* Y<sub>2</sub>SCl<sub>2</sub> [R-3m, #166]: linear response in r²SCAN EPC constant λ 0.73
* ErNi₆Si₄ [P6̄m2]: linear response in r²SCAN EPC constant λ 0.30
* Mg2TiIn4 [I4/mmm]: linear response in PBEsol EPC constant λ 0.26
* ScHfN2 [R-3m]: linear response in r²SCAN EPC constant λ 0.44
* ZnTi6N4 [Cmcm]: linear response in r²SCAN EPC constant λ 0.40
* Sc<sub>4</sub>GeS<sub>3</sub> [I4/mmm, #139]: linear response in r²SCAN EPC constant λ 0.33
* Zr2Sb [I4/mmm]: linear response in r²SCAN EPC constant λ 0.40
* Hf<sub>5</sub>TaC<sub>4</sub> [C2/m, #12]: linear response in r²SCAN EPC constant λ 0.61
* CaIn [Pm-3m, #221], spin-orbit: if heavy: linear response in r²SCAN EPC constant λ 0.56
* Th3Hg2C [Pmmn]: linear response in PBEsol EPC constant λ 0.51
* SrIn5 [P6/mmm]: linear response in r²SCAN EPC constant λ 1.22
* ZrNb<sub>5</sub>C<sub>6</sub> [C2/m, #12]: linear response in r²SCAN EPC constant λ 0.84